Calculated properties

## alpha-cristobalite SiO2 (101) surface carrying 4.9 × 10¹⁴ single silanols/cm², band of the O-H stretch of weakly hydrogen-bonded OH bonded to Si (one mode per cell) at the reacting site before the step O-SiMe3* + MgCp2 → O-Mg(C5H5)* + Si(C5H5)Me3 (earlier: SiMe3(NMe2) binds at O-H and loses NMe2 as HNMe2), cell area 1.6 nm²
rev-vdW-DF2 results
bond length averaged over the stretching bonds: 0.976 angstrom

## perovskite KTaO3, (110) film at -2% biaxial strain, space group Amm2, pseudocubic axes a ≤ b
GGA-PBEsol results
remark: not checked against measurements
unit cell parameter a: 3.975 angstrom
lattice parameter b: 3.975 angstrom
unit-cell edge length c: 3.907 angstrom
cell volume per formula unit: 61.70 Å3
average bond angle at the anions bridging octahedra: 179.0 °
maximum lattice angle deviation from 90°: 1.9 °

## near-interface H interstitial at SiO2 on GaN(1-100), 2.9 Å into the amorphous SiO2 from interface 2, bonded to 1 O at charge +1, bonded to 2 Ga at charge -1, Fermi level at the VBM of GaN, against H2 molecules
r²SCAN results
remark: one site in one model; its depth differs with its charge; not checked against measurements
ΔEf, charge state +1: -2.01 eV
ΔEf, charge state -1: 3.98 eV

## fluorinated (110)-oriented rutile SnO2 with a surface fluorine concentration of 9.3 atoms nm⁻², reaction Sn(NH2)* + F* + NH3(g) → Sn(NH2)2* + HF(g) at a top Sn atom (originally bonded to 5 O and 1 F), 1.29 nm² surface cell
HSE06-D3(BJ)//r2SCAN+rVV10 results
remark: not checked against measurements; a state may be metastable; sensitive to the slab's thickness
energy change on ligand uptake: 1.89 eV

## H-adsorbed Ru(10-10) (θ = 2.2 H/nm², initially adsorbate-free surface), reaction H(g) → H(surface), 0.92 nm² surface cell
rev-vdW-DF2//r2SCAN+rVV10 results
remark: r2SCAN+rVV10 missed its lab check; its electronic state is in doubt; r2SCAN+rVV10's magnetism here may be an artefact
mean energy of reaction for building up this coverage from zero: -2.98 eV

## a single Al adatom on Al(111) with Cr in a quarter of its top layer
r2SCAN+rVV10 results
remark: this method missed its lab check on metal adatoms; the added element's arrangement is assumed
adsorption energy relative to the free atom (negative = bound): -2.693 eV

## reaction H3PO4 + Zr(OH)3(OZrF(OH)2) → ZrF(OH)2(OP(O)(OH)2) + Zr(OH)4 in water, undissociated species, c = 1 mol/L, pure H2O as implicit solvent only
DLPNO-CCSD(T)/CBS//B3LYP-D4 plus ωB97M-V/SMD solvation results
remark: checked against only a few measurements
Gibbs free energy of reaction at 25 °C: -6.8 kJ/mol

## H interstitial defect in the vicinity of the orthorhombic HfO2(100)/a-Al2O3 interface, on the a-Al2O3 side, 3.5 Å from interface 1, bonds: 1 O at charge +1, 2 Al at charge -1
HSE results
remark: one site in one model
total spin magnetisation in charge state -1: 0.00 μ_B
shortest bond length of the H atom, to Al, charge state -1: 1.699 angstrom
net atomic charge on the H atom from IAO population analysis, charge state -1: -0.27 e

## copper dialuminide [No. 140], Mo randomly substituted for Al, concentration 4% on the aluminum sublattice, 2.9 per 100 sites overall
GGA-PBEsol results
minimum Mo–Mo nearest-neighbor distance: 3.37 angstrom
smallest separation between any molybdenum atom and its nearest copper neighbour: 2.65 angstrom
smallest separation between any molybdenum atom and its nearest aluminum neighbour: 2.52 angstrom
minimum Cu–Cu nearest-neighbor distance: 2.34 angstrom
smallest separation between any copper atom and its nearest aluminum neighbour: 2.42 angstrom
minimum Al–Al nearest-neighbor distance: 2.59 angstrom

## cubic yttrium oxide, vacancy–nitrogen defect pair (VY–NO), charge -1, spin 1/2, on the Y site with 6 O at a mean 2.28 Å, about C1 symmetry, nucleus: Y with 6 O at 2.24 to 2.33 Å, 5.0 Å from the atom with the most spin
r2SCAN on HSE06 geometries results
remark: this charge is never the stable one; the isotropic part lacks core polarization
⁸⁹Y isotropic hyperfine coupling constant: -2.41 MHz
⁸⁹Y uniaxial hyperfine constant (A∥ − a_iso)/2: -0.24 MHz

## ZnO (P63mc) with B on 1.39% of the Zn sites (5.9×10²⁰ cm⁻³), periodic array of neutral dopants, at the undoped r2SCAN lattice, no spin-orbit coupling
r²SCAN results
remark: the same calculation in HSE06 missed its lab check
computed ΔEg on doping (host-like band edges): -0.017 eV

## BAs (F-43m) with Ge on 3.12% of the As sites (1.1×10²¹ cm⁻³), periodic array of neutral dopants, at the undoped r2SCAN lattice, no spin-orbit coupling
TASK on r2SCAN geometries results
remark: not checked against measurements
hole–dopant scattering potential (rms matrix element × cell volume) for states 0.66 Å⁻¹ apart and 0.48 eV from the band edge: 60 eV Å³

## Al2O3 on cation-terminated In0.5Ga0.5As(001), As atom (bonded to 1 Si at 2.41 Å, 1 Ga at 2.61 Å and 2 In at 2.67 to 2.73 Å; bonded to the added Si; 1.9 Å into the In0.5Ga0.5As from the interface) at a Ga dangling bond (backed by two As and one O) with Si in place of the Ga (charge +2; 0.9 Å into the In0.5Ga0.5As from the interface) in a stack
r2SCAN ΔSCF on HSE06 geometries results
remark: atoms' shifts narrowly missed their lab check; one small model of the interface; the alloy is an ordered stand-in; includes a wider rearrangement of the stack; the defect has rebonded away from its first site
EB(As 3d) − ⟨EB⟩(As 3d inside defect-free In0.5Ga0.5As): 1.09 eV

## 4H-SiC(0001):OH (1 OH per top Si), band of the O-H stretch of weakly hydrogen-bonded OH bonded to Si (3 modes per cell) at the reacting site after the step O-H* + HfCl4 → O-HfCl3* + HCl, cell area 1.0 nm²
r2SCAN+rVV10 results
remark: not checked against measurements; an idealized termination; the product may have lower forms
IIR per cell (E ⊥ surface): 32 km/mol

## amorphous In-Ga-O with In:Ga = 1:1, O atom (bonded to 3 Ga; 2.65 Å from the defect) at interstitial H (charge -1; as a hydroxyl; nearest metals Ga at 2.4 Å, In at 2.7 Å, In at 2.8 Å, Ga at 3.0 Å and Ga at 3.1 Å)
r²SCAN results
remark: such values missed their lab check; a learned potential made the glass; it may ionize in a larger cell; metals trap two of the electrons, and in HSE06 such forms are almost never as stable as charge +1
¹⁷O quadrupolar coupling constant C_Q: 4.83 MHz
quadrupolar asymmetry: 0.48

## amorphous In-Zn-O with In:Zn = 5:1, H atom (of a hydroxyl; nearest O at 0.970 and 2.16 Å; its O has Zn at 2.18 Å (which has 5 O), In at 2.27 Å (6 O), In at 2.37 Å (6 O)) at interstitial H (charge -1; as a hydroxyl; nearest metals In at 2.4 Å, Zn at 2.5 Å, In at 2.7 Å, In at 2.9 Å and In at 2.9 Å)
LAK on r2SCAN geometries results
remark: such values missed their lab check, which had only other elements; a learned potential made the glass; it may ionize in a larger cell; metals trap two of the electrons, and in HSE06 such forms are almost never as stable as charge +1
C_Q(²H): 0.283 MHz
quadrupolar asymmetry: 0.02